Calculated properties

Q: What does hybrid DFT (HSE06) give for Bi on W's site in WO3 in P21/c (with the pure elements as reservoirs) (remark: a hybrid suits this metal reservoir poorly; not checked against measurements)?
A: The formation energy (E<sub>F</sub> = E<sub>g</sub>/2) is 7.95 eV, the favoured charge state with the Fermi energy at the middle of the band gap is -1 e, the formation energy E<sub>f</sub> of the defect with charge +3 for a Fermi level at the top of the valence band is 5.39 eV, the formation energy E<sub>f</sub> of the defect with charge +1 for a Fermi level at the top of the valence band is 7.46 eV, the formation energy E<sub>f</sub> of the defect with charge -1 for a Fermi level at the top of the valence band is 9.54 eV and the formation energy E<sub>f</sub> of the defect with charge -3 for a Fermi level at the top of the valence band is 14.37 eV.

Task: estimate the hybrid DFT (HSE06) result for vanadium incorporated on the Cd sublattice in greenockite (cadmium sulfide) (each chemical potential set to the energy per atom of the pure element) (remark: a hybrid suits this metal reservoir poorly; not checked against measurements).
Answer: formation energy (E<sub>F</sub> = E<sub>g</sub>/2) -1.32 eV, favoured charge state with the Fermi energy at the middle of the band gap 1 e, formation energy E<sub>f</sub> of the defect with charge +1 for a Fermi level at the top of the valence band -2.43 eV and formation energy E<sub>f</sub> of the defect with charge 0 for a Fermi level at the top of the valence band -0.64 eV

Task: estimate the rev-vdW-DF2 with HSE06 band edges result for Bi on Zn's site in MgZnSe2 in P-4m2 (an ordered alloy, with the pure elements as reservoirs) (remark: not checked against measurements).
Answer: formation energy (E<sub>F</sub> = E<sub>g</sub>/2) 1.82 eV and favoured charge state with the Fermi energy at the middle of the band gap 1 e

Q: What does r²SCAN with HSE06 band edges give for Ca<sub>Ba</sub> in tetragonal perovskite barium titanate (each chemical potential set to the energy per atom of the pure element) (remark: the perfect host is probably unstable at 0 K; not checked against measurements)?
A: The formation energy (E<sub>F</sub> = E<sub>g</sub>/2) is 0.24 eV and the favoured charge state with the Fermi energy at the middle of the band gap is 0.00 e.

Task: estimate the r²SCAN+rVV10 with HSE06 band edges result for Rh<sub>Pb</sub> in rock-salt lead sulfide (each chemical potential set to the energy per atom of the pure element) (remark: not checked against measurements).
Answer: formation energy (E<sub>F</sub> = E<sub>g</sub>/2) 1.97 eV and favoured charge state with the Fermi energy at the middle of the band gap 1 e

Task: estimate the rev-vdW-DF2 with HSE06 band edges result for Si<sub>Sr</sub> in Aurivillius-phase strontium bismuth tantalate in Cmc2<sub>1</sub> (each chemical potential set to the energy per atom of the pure element) (remark: not checked against measurements).
Answer: formation energy (E<sub>F</sub> = E<sub>g</sub>/2) 2.08 eV and favoured charge state with the Fermi energy at the middle of the band gap 2 e

Task: estimate the hybrid DFT (HSE06) result for Rh<sub>Si</sub> in tetragonal zirconium silicate in I4<sub>1</sub>/amd (each chemical potential set to the energy per atom of the pure element) (remark: a hybrid suits this metal reservoir poorly; not checked against measurements).
Answer: formation energy (E<sub>F</sub> = E<sub>g</sub>/2) 9.34 eV, favoured charge state with the Fermi energy at the middle of the band gap -1 e, formation energy E<sub>f</sub> of the defect with charge +2 for a Fermi level at the top of the valence band 7.19 eV, formation energy E<sub>f</sub> of the defect with charge +1 for a Fermi level at the top of the valence band 7.72 eV, formation energy E<sub>f</sub> of the defect with charge 0 for a Fermi level at the top of the valence band 9.43 eV and formation energy E<sub>f</sub> of the defect with charge -1 for a Fermi level at the top of the valence band 12.57 eV

Task: estimate the r²SCAN with HSE06 band edges result for W<sub>i</sub> in cubic scandium oxide in Ia-3 (each chemical potential set to the energy per atom of the pure element) (remark: a lower state may be missing; not checked against measurements).
Answer: formation energy (E<sub>F</sub> = E<sub>g</sub>/2) 4.91 eV and favoured charge state with the Fermi energy at the middle of the band gap 2 e

Task: estimate the r²SCAN+rVV10 with HSE06 band edges result for C<sub>Se</sub> in orthorhombic antimony selenide in Pnma (4c Wyckoff site, 3 Sb neighbors at an average of 2.87 Å, chemical potentials referenced to the elemental phases (Δμ<sub>i</sub> = 0)) (remark: not checked against measurements).
Answer: formation energy (E<sub>F</sub> = E<sub>g</sub>/2) 4.15 eV and favoured charge state with the Fermi energy at the middle of the band gap -2 e

Q: What does hybrid DFT (HSE06) give for H<sub>i</sub> in orthorhombic lead zirconate (each chemical potential set to the energy per atom of the pure element) (remark: a lower state may be missing; not checked against measurements)?
A: The formation energy (E<sub>F</sub> = E<sub>g</sub>/2) is -0.09 eV, the favoured charge state with the Fermi energy at the middle of the band gap is 1 e, the formation energy E<sub>f</sub> of the defect with charge +1 for a Fermi level at the top of the valence band is -2.05 eV and the formation energy E<sub>f</sub> of the defect with charge -1 for a Fermi level at the top of the valence band is 4.04 eV.

Q: What does hybrid DFT (HSE06) give for Cr<sub>Zn</sub> in orthorhombic ordered Mg<sub>0.5</sub>Zn<sub>0.5</sub>O in Pmc2<sub>1</sub> (ordered alloy, chemical potentials referenced to the elemental phases) (remark: a hybrid suits this metal reservoir poorly; not checked against measurements)?
A: The formation energy (E<sub>F</sub> = E<sub>g</sub>/2) is -0.96 eV, the favoured charge state with the Fermi energy at the middle of the band gap is 1 e, the formation energy E<sub>f</sub> of the defect with charge +2 for a Fermi level at the top of the valence band is -4.57 eV, the formation energy E<sub>f</sub> of the defect with charge +1 for a Fermi level at the top of the valence band is -2.90 eV and the formation energy E<sub>f</sub> of the defect with charge 0 for a Fermi level at the top of the valence band is 0.42 eV.

Q: What does rev-vdW-DF2 with HSE06 band edges give for Re<sub>Ga</sub> in gallium antimonide (each chemical potential set to the energy per atom of the pure element) (remark: an unsure finite-size correction; not checked against measurements)?
A: The formation energy (E<sub>F</sub> = E<sub>g</sub>/2) is 3.38 eV and the favoured charge state with the Fermi energy at the middle of the band gap is 0.00 e.

Q: What does r²SCAN+rVV10 with HSE06 band edges give for Cl<sub>Sb</sub> in tetragonal ordered AlSb<sub>0.5</sub>As<sub>0.5</sub> in P-4m2 (ordered alloy, chemical potentials referenced to the elemental phases) (remark: not checked against measurements)?
A: The formation energy (E<sub>F</sub> = E<sub>g</sub>/2) is -0.03 eV and the favoured charge state with the Fermi energy at the middle of the band gap is 0.00 e.

Q: What does hybrid DFT (HSE06) give for Au<sub>Ti</sub> in rhombohedral ordered PbZr<sub>0.5</sub>Ti<sub>0.5</sub>O<sub>3</sub> in R3m (each chemical potential set to the energy per atom of the pure element) (remark: a hybrid suits this metal reservoir poorly; not checked against measurements)?
A: The formation energy (E<sub>F</sub> = E<sub>g</sub>/2) is 10.04 eV, the favoured charge state with the Fermi energy at the middle of the band gap is -3 e, the formation energy E<sub>f</sub> of the defect with charge +1 for a Fermi level at the top of the valence band is 10.39 eV, the formation energy E<sub>f</sub> of the defect with charge -1 for a Fermi level at the top of the valence band is 13.00 eV and the formation energy E<sub>f</sub> of the defect with charge -3 for a Fermi level at the top of the valence band is 15.92 eV.